Calculated properties

Q: What does HSE06 on r²SCAN geometries give for a Zn atom (bonded to 4 O at 1.92 to 2.01 Å) in amorphous oxide with a metal composition of In:Ga:Zn = 1:1:2 (defect-free, quenched sample 5) (remark: such values missed their lab check; a learned potential made the glass)?
A: The ⁶⁷Zn quadrupolar coupling constant C_Q is 21.5 MHz.

Task: estimate the ωB97M-V without VV10//ωB97X-D3(BJ) result for gaseous SbOF2 (name: difluorooxoantimony).
Answer: permanent dipole moment (PDM) 3.46 D

Q: What does rev-vdW-DF2 give for the Al/Ru-terminated RuAl(110) slab with Ge substituted for one of its top-layer Ru atoms?
A: The signed vertical distance of Ge above the clean slab's top atoms is 0.15 Å, the Ge off-centering distance is 0.17 Å, the shortest d(Ge–Al) is 2.70 Å, the shortest d(Ge–Ru) is 2.86 Å, the Bader charge on Ge is -0.73 e and the greatest distance moved by a host atom is 0.16 Å.

Q: What does HISS + one-dimensional multiphonon theory with HSE06 coupling give for a vacancy of Ga in InGaZnO4 [P2/m] (with its cations ordered, net spin 1 μB at charge -2 and 0 μB at charge -3) (remark: one charge is never the lowest (negative U); the same atoms are lower as another defect; from an extrapolated curve; other routes probably dominate; such values missed their lab check badly, and real capture can be far faster)?
A: The σ_p (direct multiphonon, 300 K, q = -3) is 5.5e-17 cm².

Task: estimate the r²SCAN+rVV10//rev-vdW-DF2 result for the transformation of surface-bound Ti(NH)Br3 into surface-bound Ti(HBr)NBr2 on the nitrogen/titanium-terminated (100) face of TiN (remark: the same calculation in rev-vdW-DF2 missed its lab check).
Answer: activation energy (E_a) relative to the adsorbed reactant state 2.78 eV

Q: What does harmonic transition-state theory on RPBE//rev-vdW-DF2 give for the reaction CHCHCCHCH* → CHCHCCHC* + H* on Si-terminated C49-TiSi2(021) (axes a < c < b)?
A: The decadic logarithm of the forward rate coefficient in s⁻¹ at 200 °C is 6.0, the decadic logarithm of the forward rate coefficient in s⁻¹ at 300 °C is 7.3, the decadic logarithm of the forward rate coefficient in s⁻¹ at 400 °C is 8.2 and the log10 of the reverse rate coefficient in s⁻¹ per surface site at 300 °C, for unit coverages of the reacting species is 9.4.

Q: What does r²SCAN+rVV10 give for Pca2₁ HfO2 with 6.25% B on cation sites, compensated by vacancies on 1.56% of O sites (stress-free, one quasi-random Hf30B2O63 cell, uniform polarization reversal with the polar and spacer layers swapping roles) (remark: not checked against measurements; the band's highest image may be no saddle; another path to the same state is lower)?
A: The polarization reversal barrier is 94.0 meV per formula unit.

Task: estimate the rev-vdW-DF2//r²SCAN+rVV10 result for the reaction RuCpEt(CO)2 → C9H9O2Ru* + H* (by C-H scission; RuCpEt(CO)2 = dicarbonyl(cyclopentadienyl)(ethyl)ruthenium) at a full inhibitor layer of butanethiol (bound by BuSH → C4H9S* + ½ H2; 5.7 per nm²), less one molecule per cell, on bare Ru(0001) (1.57 nm² cell) (remark: not checked against measurements).
Answer: ΔE, separated reactants → adsorbed products 0.42 eV

Task: estimate the transition-state theory on ωB97M-V//r²SCAN+rVV10 result for the reaction O-H* + SiMe2(NMe2)2 → O-SiMe2(NMe2)* + HNMe2 (SiMe2(NMe2)2 = bis(dimethylamino)dimethylsilane) on amorphous SiO2 with 4.1 OH per nm² (1.45 nm² cell, gas at 10 Pa) (remark: r2SCAN+rVV10 missed its lab check on sticking probabilities; one patch of a glass that a learned potential made; the slab has a lower form).
Answer: Arrhenius activation energy E_a with the adsorbed state as initial state, T = 250 °C 0.46 eV, log10(k/s⁻¹) from the adsorbed state at 250 °C 6.9, log10 of the backward rate constant (s⁻¹) at 250 °C 1.1 and log10 γ (γ = reaction probability per collision) at 250 °C -2.4

Task: estimate the B2GP-PLYP-D3(BJ)//ωB97X-D3(BJ) result for the gas-phase dissociative ionization e⁻ + ICl → I⁺ + Cl + 2 e⁻ (remark: not checked against measurements).
Answer: thermochemical reaction threshold ΔE(0 K) 12.23 eV

Q: What does DFT-r2SCAN give for Al-terminated L12 Al3Sc(100) under a thin melt-quenched TiN layer (layer of 43 atoms per nm², mean of 2 samples, 134 Å² surface cell) (remark: not checked against measurements; a learned potential made the layer; so thin a layer can crystallize, which makes the result depend on the cell)?
A: The share of surface-reflected electrons that conserve k∥ is 0.29 and the fraction of electrons reflected into a different band is 0.36.

Task: estimate the HISS result for a V_O filled by two H in amorphous In-Zn-O, In:Zn = 1:1 (mean over sites) (remark: a learned potential made the glass; not checked against measurements).
Answer: smallest activation energy for an elementary H jump between metal cations, charge state 0 0.72 eV